DFT results

crystal  space group  system  method  remark  result
clean m-HfO2(001)  -  C atom (in CH3; bonded to 3 H, and to 2 Hf of the surface) of reacted AlMe2(OiPr) (split into C4H10AlO (on Hf and O) and CH3 (on Hf)), at a coverage of 0.95/nm²  PBEsol ΔSCF on r2SCAN+rVV10 geometries  not checked against measurements; the surface is metastable, as it has a lower form; other products may be lower  C 1s photoelectron binding-energy shift ΔEb, taking C bonded to 3 H and Al in gaseous Me2Al(O-i-Pr) as zero -0.86 eV
a single Co adatom on Cu(111) with Ag in a quarter of its top layer  -  -  transition-state theory on RPBE with r2SCAN+rVV10's prefactor  not checked against measurements; the added element's arrangement is assumed  jump rate per path along the easiest diffusion direction at 25 °C 200000 s⁻¹; jump rate per path along the easiest diffusion direction at 100 °C 6e+06 s⁻¹; jump rate per path along the easiest diffusion direction at 250 °C 2.9e+08 s⁻¹; jump rate per path along the easiest diffusion direction at 400 °C 2.4e+09 s⁻¹
Ge(111):H (1 H per top Ge)  -  etch step (*Ge)GeH2(OH) → *GeH + GeH(OH)(g) (GeH(OH) leaving), in-plane cell area of 1.25 nm²  transition-state theory on RPBE//r2SCAN+rVV10  r2SCAN+rVV10 missed its lab check on barriers  log10 of the barrier-crossing rate constant in s⁻¹ at 25 °C -11.1; log10 of the barrier-crossing rate constant in s⁻¹ at 250 °C -0.2; log10 of the barrier-crossing rate constant in s⁻¹ at 600 °C 5.6
V_As defect in the vicinity of the interface between HfO2 and the Ga-terminated (001) surface of GaAs  -  d = 7.6 Å from interface 1 on the GaAs side, upper GaAs (001) face with cation termination contacting HfO2, 4×Ga coordination  DFT (r2SCAN)  one site in one model; the same calculation in HSE06 missed its lab check  Et − Ev (+1/-1), GaAs 0.38 eV
OH/H-terminated Si(100)-(2×1) (one of each per dimer, all OH on the same side of the dimer row)  -  Cl atom (bonded to In; one of 3 alike) of intact adsorbed InCl3, at a coverage of 0.85/nm²  HSE06 ΔSCF on r2SCAN+rVV10 geometries  not checked against measurements; the surface is metastable, as it has a lower form; less sure, as electrons probably drifted into a level that the hole pulls down  chemical shift ΔEb of the chlorine 2p3/2 binding energy relative to chlorine bonded to indium in InCl3 vapour -2.19 eV
Mo(cyclo-C(CH2CH2)CHCHCHCH)* → Mo* + cyclo-C(CH2CH2)CHCHCHCH* on Mo(110)  -  -  harmonic transition-state theory on r2SCAN+rVV10//rev-vdW-DF2  the same calculation in rev-vdW-DF2 missed its lab check on barriers; the barrier may be far too high, as the path may not begin at the reactant's lowest pose  base-10 logarithm of the per-site reverse rate constant in s⁻¹ at 300 °C and unit coverages 7.3
α-quartz SiO2(10-10) (7.6 vicinal silanols nm⁻²)  -  band of the antisymmetric C-H stretch of CH3 bonded to Si (6 modes per cell) at the reacting site after the step O-H* + SiMe3(NMe2) → O-SiMe3* + HNMe2, simulation cell of 1.3 nm²  rev-vdW-DF2  not checked against measurements; the product may have lower forms  infrared intensity per cell for polarization perpendicular to the surface 8.5 km/mol
amorphous phase of In-Ga-Zn-O with 2:3:1 cation stoichiometry  -  O atom (bonded to 1 In, 1 Ga and 1 Zn at 1.84 to 2.09 Å), defect-free, melt-quenched sample 7  DFT (r2SCAN)  such values missed their lab check; a learned potential made the glass  C_Q (e²qQ/h) of ¹⁷O 4.44 MHz; ηQ 0.47
wurtzite GaN with Ca on 16.7% of the cation sites and Si on 16.7% of the cation sites  -  (0001) film at 0% biaxial strain, one quasi-random Ga32Ca8Si8N48 cell  DFT (PBEsol)  not checked against measurements  static dielectric constant perpendicular to c at fixed strain 11.31; ε33^S (static) 12.59
the aqueous equilibrium [Mo(H2O)6]³⁺ + C6H4O2²⁻ ⇌ [Mo(C6H4O2)(H2O)4]⁺ + 2 H2O  -  ligand, in any protonation state: catecholate  ωB97M-V/SMD//B3LYP-D4 with 12 explicit outer waters  this method missed its lab check; the method's mean absolute error on like measurements is 2.5 log units  log K for binding at 25 °C 23.1; standard Gibbs free energy of reaction at 25 °C -132.0 kJ/mol
SiHSi(ads) on Rh(100)  -  -  optB88-vdW//rev-vdW-DF2  the same calculation in rev-vdW-DF2 missed its lab check; an adsorbate has partly split  E_f (vs. SiH4(g), H2(g)) -4.35 eV
diffusion of the pair of substitutional Cl and a vacancy on Co sites along the coincidence interface of Si-terminated CoSi2(111) with β-Si3N4(0001)  -  commensurate 4:1 interface supercell, rotated 0°, Si3N4 strained -1.2%/-1.2%  DFT (r2SCAN)  this method missed its lab check; an idealized interface; a path might leave an antisite behind; depends on the coverage, as the cell is narrow  lowest-direction migration energy relative to bulk 0.17 eV; migration barrier in the easiest direction minus the bulk's, plus the segregation energy -1.21 eV
unpassivated a-InGaZnO4 surface  -  reaction SiH2Cl2 → SiH2Cl* + Cl* (dissociative adsorption), simulation cell of area 1.16 nm²  rev-vdW-DF2//r2SCAN+rVV10  not checked against measurements; one patch of a glass that a learned potential made  energy of adsorption of the unreacted species (exothermic taken as negative) -1.00 eV
hydrogen at a Σ7 (321)[-111] symmetrical tilt grain boundary in body-centered cubic tungsten  -  interstitial, 2.66 solute atoms/nm²  LAK + Landauer transport  the same calculation in r2SCAN missed its lab check on pure metals' clean boundaries; may not be converged  ΔγGB (specific resistance change from the clean GB) -0.050 fΩ m²; area-specific resistance 1.32 fΩ m²; mean reflection coefficient for electrons 48.9 %; conductance per area from the Landauer formula 0.3703 ×10¹⁵ S/m²
hydroxylated α-Al2O3(0001), with 15.3 bridging OH per nm²  -  reaction O-H* + (O)2SiH2* → (O)3SiH* + H2 (later ligand exchange; following O-H* + SiH2Cl2 → O-SiH2Cl* + HCl and then O-H* + O-SiH2Cl* → (O)2SiH2* + HCl; the grafted Si is bonded to two O of the surface), 1.37 nm² cell  transition-state theory on r2SCAN+rVV10  this method missed its lab check on barriers  log10 of the barrier-crossing rate constant (k in s⁻¹) at 100 °C -3.7; log10 of the barrier-crossing rate constant (k in s⁻¹) at 200 °C -0.3; log10 of the barrier-crossing rate constant (k in s⁻¹) at 300 °C 2.0; log10 of the barrier-crossing rate constant (k in s⁻¹) at 400 °C 3.5
third transition state (TS3) in the aqueous cleavage of the Si-O bond of Si(OSiH3)F2-OSiH3, a cluster model of SiO2, by F⁻  -  6 further explicit waters, etchant at 1 mol/L, associative path; at this point: 2 H transfers  B3LYP-D4/C-PCM  -  distance between the central Si and the leaving O 1.791 Å; magnitude of the imaginary vibrational frequency 638 cm-1
third intermediate in the aqueous cleavage of the Si-N bond of Si(OSiH3)(NH2)2-NHSiH3 (a cluster model of silicon oxynitride) by HF with H3PO4  -  3 further explicit waters, etchant at 1 mol/L, its parts already together, associative path; at this point: adduct  ωB97M-V/SMD//B3LYP-D4  -  Si–N(leaving group) Wiberg bond index 0.68; IAO atomic charge at the Si centre 1.79 e; IAO atomic charge on the departing N atom -1.20 e; Wiberg index of the Si–F bond just formed 0.46
rutile SnO2  P42/mnm  In on Sn's site next to Nb on Sn's site, in its lowest form at each charge  hybrid DFT (HSE06)  the supercell may bias an open shell's anisotropy; not checked against measurements  change in defect formation energy at -1.5% volumetric strain under hydrostatic deformation, charge state +1, Fermi level at the VBM 57 meV; change in defect formation energy at +1.5% volumetric strain under hydrostatic deformation, charge state +1, Fermi level at the VBM -57 meV; strain-induced shift in formation energy under -2% in-plane biaxial strain on (001), q = +1, EF = E_VBM 99 meV; strain-induced shift in formation energy under +2% in-plane biaxial strain on (001), q = +1, EF = E_VBM -109 meV; strain-induced shift in formation energy for charge state q = +1 with EF at the valence band maximum, uniaxial stress along [100], ε = -1% 6 meV; strain-induced shift in formation energy for charge state q = +1 with EF at the valence band maximum, uniaxial stress along [100], ε = +1% -14 meV
gallium nitride  -  pair made of a F dopant on a N site and a F dopant on a N site, charge +1, spin 1/2, about C1 symmetry, nucleus: Ga with 1 F at 1.88 Å, 2 N at 1.92 to 1.93 Å and 1 Ga at 2.51 Å, 3.19 Å from the atom with the most spin  hybrid DFT (HSE06)  this charge is never the stable one; the isotropic part lacks core polarization  isotropic hf interaction constant a of ⁶⁹Ga 1088 MHz; ⁶⁹Ga anisotropic hyperfine parameter b (A∥ = a + 2b) 46.7 MHz
HZO  Pc  pair made of a Ta dopant on a Hf site and a Si dopant on a Hf site, polar orthorhombic phase, Hf and Zr in alternate (001) planes, charge +1, C1 symmetry, local vibrational mode: the 3rd highest of 3  DFT (r2SCAN)  may lie within the host's longitudinal optical band  fraction of the mode's kinetic energy localized on the defect's Si atom 0.37; fractional contribution to the kinetic energy of the mode from one oxygen atom located 1.68 Å from the defect silicon 0.26; fractional contribution to the kinetic energy of the mode from one oxygen atom located 1.69 Å from the defect silicon 0.13; fractional contribution to the kinetic energy of the mode from one oxygen atom located 1.67 Å from the defect silicon 0.05
clean Co(0001) surface  -  Mo atom (bonded to O and 4 Cl, and to 2 Co of the surface) of intact adsorbed MoOCl4, at a coverage of 1.19/nm²  r2SCAN ΔSCF on r2SCAN+rVV10 geometries  not checked against measurements; at best metastable, as a reacted form is lower; about the mean of a spin-split line; may include a change of magnetic state; less sure for a transition metal in a compound  Mo 3d5/2 CLS after adding the surface's pre-adsorption work function (ref. Mo bonded to O and 4 Cl in MoOCl4 gas) -6.55 eV; final-state (screening) part of the Mo 3d5/2 shift (relative to Mo bonded to O and 4 Cl in gaseous MoOCl4, after adding the adsorbate-free surface's work function) -3.72 eV
zinc-blende GaAs  F-43m  Ga on As's site next to O on As's site, charge -1, atom: As with 4 Ga at 2.43 to 2.48 Å, 3.9 Å from the defect  PBEsol ΔSCF on r2SCAN geometries  such values missed their lab check; one k-point can split like atoms by about 0.3 eV  change in arsenic 3d binding energy from its perfect-crystal value -0.34 eV
Hf on Si's site near the interface of Hf0.5Zr0.5O2/SiO2 on Si(001)  -  0.8 Å into the amorphous SiO2 from interface 2, the first interface of SiO2 with Hf0.5Zr0.5O2, at a site bonded to 4 O, Fermi level at the VBM of Si, against hcp Hf and Si  hybrid DFT (HSE06)  one site in one model; not converged with the cell's size; a hybrid's energy for a metal is a doubtful reference; not checked against measurements  defect formation energy E_f for q = 0 -2.26 eV
bare GaP(110)  -  etch step *PH2 + *PH → *P + PH3(g) (PH3 forming from PH2 and a neighbouring PH; once the site has reacted with 3 HF), 1.25 nm² cell  HSE06-D3(BJ)//r2SCAN+rVV10  not checked against measurements; the initial surface may have a lower form; the product's form varies between like surfaces  Ea,rev (from adsorbed products) 0.36 eV
a free-standing (001) film of 6 cation layers cut from polar orthorhombic (Pca21) ZrO2  -  polar axis c, 1×2 cell, with 2 × (OH⁻ added on the positive face and H⁺ added on the negative face), doped with 1 Mg for Zr and 1 O vacancy per 53 Å² cell, dopants in the middle layers  PBEsol on r2SCAN+rVV10 geometries  not checked against measurements; the doped film is only metastable; includes a rearrangement of a face  E_sol, Mg from rock-salt MgO, monoclinic ZrO2 given off 0.480 eV per Mg
cubic platinum dialuminide  Fm-3m  Cu impurity, rich limits from the elemental reference phases or the onset of spontaneous vacancy formation, neglecting secondary compound phases  DFT (r2SCAN)  this method missed its lab check  activation energy for Al-vacancy-mediated diffusion at equilibrium under Pt-rich conditions, referenced to the most stable site 1.97 eV; equilibrium activation energy for diffusion by the Al vacancy mechanism, relative to its most stable site (Al-rich limit) 5.50 eV
clean AlN(10-10) surface with an adsorbed Co_4 cluster  -  best structure from the search, no reaction with the substrate  rev-vdW-DF2  the same calculation in r2SCAN+rVV10 missed its lab check  per-atom dissociation energy of the supported cluster into isolated adatoms 0.77 eV; single-atom removal energy, referenced to an isolated adatom on the surface 0.57 eV; E_f/atom, referenced to the bulk metal 1.59 eV; per-atom atomization energy of the supported cluster, to free atoms and the bare surface 3.58 eV; fragmentation energy, N → 2 + 2 atoms, both fragments adsorbed 1.31 eV
F_O in amorphous In-Ga-Zn-O (In:Ga:Zn = 1:1:2)  -  O site, defect-free cell: d(O–In) = 2.04, 2.17 Å, d(O–Zn) = 2.07, 2.10 Å  HSE06 (relaxed in HSE06)  a learned potential made the glass; not checked against measurements; one site in one model  Fermi level, counted upwards from the conduction band minimum, at which the ion takes two electrons and parts into a neutral O vacancy and a distant ion (charge +1) 0.19 eV
cubic OsAl  Pm-3m  one Br atom captured by the Al monovacancy  RPBE on rescaled r2SCAN geometries  not checked against measurements; the small cell strains the interstitial, raising its energy; the lone vacancy reconstructs, with one Os atom moved from its own site to a site of Al  log10 of the vacancy concentration per host atom required to trap 50% of the Br at 100 °C -76.0; log10 of the vacancy concentration per host atom required to trap 50% of the Br at 400 °C -42.1; log10 of the vacancy concentration per host atom required to trap 50% of the Br at 800 °C -26.4
aqueous half-reaction [VO3F]²⁻ + H2O + H⁺ + e⁻ ⇌ [VOF(OH)3]²⁻  -  -  r2SCAN-D4/SMD//B3LYP-D4 with no outer waters  the same calculation in ωB97M-V/SMD missed its lab check; the method's mean absolute error on like measurements is 0.26 V  standard electrode potential vs SHE -0.17 V
clean (0001) surface of β-Si3N4  -  surface Si atom (bonded to 3 N, and to O of the adsorbate; 0.3 Å below the adsorbate-free surface's top heavy atom) beside intact adsorbed dicobalt hexacarbonyl tert-butylacetylene, at a coverage of 0.67/nm²  r2SCAN ΔSCF on r2SCAN+rVV10 geometries  its lab check passed, but had no case like this; the surface is metastable, as it has a lower form; partly dissociated, with a bond stretched by over 18%; at best metastable, as a reacted form is lower; a bond of the surface opens  Si 2p3/2 core ionization energy (relative to the vacuum level of the surface with no adsorbate, calibrated using one experimental peak) 107.55 eV; XPS chemical shift of Si 2p3/2 from the substrate component 0.74 eV; initial-state part of BE(Si 2p3/2) − BE(substrate Si 2p3/2) 0.73 eV; Si 2p3/2 XPS shift due to final-state effects, measured from the substrate's own peak 0.01 eV
aqueous reaction of the HF2⁻ ion with HfF3-NH2 (a model cluster for the oxidised surface of hafnium nitride) that breaks the Hf–N bond  -  extra explicit waters: 3, etchant: 1 M, path: new group binds to the metal first  ωB97M-V/SMD//B3LYP-D4  this method missed its lab check; includes the metal's uptake of water; the metal may hold too few waters  ΔE_elec of the product complex vs. separated reactants -309.6 kJ/mol